DFT results

* tetragonal Gd2ScInO [P4/mmm, No. 123]: WC (remark: not the ground state) net magnetization 2.8 μB/atom